First-principles data

Formula, Space group, System, Functional, Result
NbCo3, Pmmn, "(100) surface, 8.2 Å film", DFT-PBEsol, mean distance to the nearest neighbour 2.458 Å; distance between the film's outermost nuclei 6.069 Å; shortest distance between two atoms 2.416 Å
CsRbCaCl4, -, "(100) film, about 8 Å thick, with Ba for the outermost Ca", DFT-PBEsol, mean distance to the nearest neighbour 2.943 Å; height between the outermost atoms 8.608 Å; distance from a replaced site to the nearest atom of the rest of the film 2.930 Å
KNO2 (001), P2_1/c, slab thickness = 13.4 Å, DFT-HSE06, mean distance to the nearest neighbour 1.623 Å; distance between the film's outermost nuclei 12.00 Å; shortest distance between two atoms 1.235 Å
AgAuPdSn intermetallic, P3m1, "(11-20) facet, slab thickness = 6.2 Å", DFT-r2SCAN, mean distance to the nearest neighbour 2.637 Å; distance between the film's outermost nuclei 5.268 Å; shortest distance between two atoms 2.559 Å
GeTe, R-3m, "atomically thin sheet, 4 layers thick", r2SCAN+rVV10, mean distance to the nearest neighbour 2.747 Å; height between the outermost atoms 29.31 Å; mean spacing of the layers 8.172 Å
Ti2Cu3Al intermetallic, P6_3/mmc, "(10-10) facet, slab thickness = 12.8 Å", DFT-r2SCAN, mean distance to the nearest neighbour 2.526 Å; distance between the film's outermost nuclei 11.44 Å; shortest distance between two atoms 2.348 Å
ordered Sn0.5Ge0.5S0.5Te0.5, Pm, "atomically thin sheet, 2 layers thick", r2SCAN+rVV10, mean distance to the nearest neighbour 2.633 Å; height between the outermost atoms 19.81 Å; mean spacing of the layers 11.24 Å
Ag2In, Cmcm, "(001) surface, 4.8 Å film", DFT-r2SCAN, mean distance to the nearest neighbour 2.932 Å; distance between the film's outermost nuclei 2.744 Å; shortest distance between two atoms 2.896 Å
TaIr intermetallic, I4_1/amd, "(100) facet, slab thickness = 9.7 Å", DFT-r2SCAN, mean distance to the nearest neighbour 2.686 Å; distance between the film's outermost nuclei 7.652 Å; shortest distance between two atoms 2.656 Å
europium platinum germanide EuPtGe, P2_13, "(001) facet, slab thickness = 12.9 Å", DFT-PBEsol, mean distance to the nearest neighbour 2.601 Å; distance between the film's outermost nuclei 12.01 Å; shortest distance between two atoms 2.369 Å
scandium indium selenide Sc2InSe, P6_3/mmc, "(11-20) facet, slab thickness = 5.4 Å", DFT-r2SCAN, mean distance to the nearest neighbour 2.714 Å; distance between the film's outermost nuclei 4.277 Å; shortest distance between two atoms 2.557 Å
NiCu2Al intermetallic, I4/mmm, "(100) facet, slab thickness = 7.0 Å", DFT-r2SCAN, mean distance to the nearest neighbour 2.451 Å; distance between the film's outermost nuclei 5.249 Å; shortest distance between two atoms 2.404 Å
scandium iridium silicide Sc4Ir2Si, R-3m, "(11-20) facet, slab thickness = 11.3 Å", DFT-r2SCAN, mean distance to the nearest neighbour 2.687 Å; distance between the film's outermost nuclei 9.155 Å; shortest distance between two atoms 2.543 Å
Sc4NiCu3 intermetallic, P4/mmm, "(110) facet, slab thickness = 11.2 Å", DFT-r2SCAN, mean distance to the nearest neighbour 2.665 Å; distance between the film's outermost nuclei 9.206 Å; shortest distance between two atoms 2.516 Å
Hf4GeC2P (11-20), P-6m2, slab thickness = 6.6 Å, DFT-r2SCAN, mean distance to the nearest neighbour 2.264 Å; distance between the film's outermost nuclei 5.543 Å; shortest distance between two atoms 2.132 Å
BeSnSb2, I-42d, "(110) surface, 10.7 Å film", DFT-r2SCAN, mean distance to the nearest neighbour 2.535 Å; distance between the film's outermost nuclei 9.236 Å; shortest distance between two atoms 2.410 Å
Hf3Au2CuAl3 intermetallic, P-62m, "(10-10) facet, slab thickness = 5.8 Å", DFT-r2SCAN, mean distance to the nearest neighbour 2.590 Å; distance between the film's outermost nuclei 4.217 Å; shortest distance between two atoms 2.585 Å
Y2Rh2Zn intermetallic, C2/c, "(010) facet, slab thickness = 8.0 Å", DFT-r2SCAN, mean distance to the nearest neighbour 2.599 Å; distance between the film's outermost nuclei 6.779 Å; shortest distance between two atoms 2.525 Å
Mg5Zr4, I4/mmm, "(101) surface, 7.6 Å film", DFT-r2SCAN, mean distance to the nearest neighbour 2.983 Å; distance between the film's outermost nuclei 6.189 Å; shortest distance between two atoms 2.885 Å
samarium palladium phosphide SmPdP, P6_3/mmc, "(11-20) facet, slab thickness = 8.3 Å", DFT-PBEsol, mean distance to the nearest neighbour 2.550 Å; distance between the film's outermost nuclei 6.222 Å; shortest distance between two atoms 2.340 Å
ordered InP0.25As0.75 (010), Cm, slab thickness = 8.5 Å, DFT-r2SCAN, mean distance to the nearest neighbour 2.581 Å; distance between the film's outermost nuclei 7.062 Å; shortest distance between two atoms 2.525 Å
Fe4PtPd2Ni3, P4mm, "(110) surface, 3.7 Å film", DFT-r2SCAN, mean distance to the nearest neighbour 2.438 Å; distance between the film's outermost nuclei 2.393 Å; shortest distance between two atoms 2.362 Å
Ti2CoIn intermetallic, C2/m, "(100) facet, slab thickness = 12.3 Å", DFT-r2SCAN, mean distance to the nearest neighbour 2.436 Å; distance between the film's outermost nuclei 11.56 Å; shortest distance between two atoms 2.174 Å
cobalt zirconium germanide Co2ZrGe2, I4/mmm, "(100) facet, slab thickness = 7.5 Å", DFT-r2SCAN, mean distance to the nearest neighbour 2.382 Å; distance between the film's outermost nuclei 6.137 Å; shortest distance between two atoms 2.246 Å
Ti5AlSn2 intermetallic, I4/mcm, "(101) facet, slab thickness = 11.5 Å", DFT-r2SCAN, mean distance to the nearest neighbour 2.718 Å; distance between the film's outermost nuclei 10.30 Å; shortest distance between two atoms 2.605 Å
hafnium tungsten titanium carbide Hf2WTiC4, R3m, "(11-20) facet, slab thickness = 6.3 Å", DFT-r2SCAN, mean distance to the nearest neighbour 2.076 Å; distance between the film's outermost nuclei 4.803 Å; shortest distance between two atoms 1.986 Å
Cr8Ru5 intermetallic, -, "(10-11) slab, about 8 Å thick, with iron in place of the outermost chromium", DFT-PBEsol, mean distance to the nearest neighbour 2.356 Å; height between the outermost atoms 7.217 Å; distance from a replaced site to the nearest atom of the rest of the film 2.357 Å
Sr2AgGa intermetallic, P4/mmm, "(110) facet, slab thickness = 8.1 Å", DFT-r2SCAN, mean distance to the nearest neighbour 3.290 Å; distance between the film's outermost nuclei 5.585 Å; shortest distance between two atoms 3.203 Å
Zr2SSeTe2, Pm, "sheet, 2 layers", r2SCAN+D3(BJ), mean distance to the nearest neighbour 2.696 Å; height between the outermost atoms 9.815 Å; mean spacing of the layers 6.454 Å
Ti3Pd4In2 intermetallic, P-3m1, "(10-10) facet, slab thickness = 3.8 Å", DFT-r2SCAN, mean distance to the nearest neighbour 2.603 Å; distance between the film's outermost nuclei 2.921 Å; shortest distance between two atoms 2.355 Å
Ag2MgTeSe4 (110), Imma, slab thickness = 8.3 Å, DFT-PBEsol, mean distance to the nearest neighbour 2.686 Å; distance between the film's outermost nuclei 5.622 Å; shortest distance between two atoms 2.594 Å
ordered InGaS1.5Se1.5 (100), C2, slab thickness = 19.0 Å, DFT-PBEsol, mean distance to the nearest neighbour 2.462 Å; distance between the film's outermost nuclei 17.50 Å; shortest distance between two atoms 2.310 Å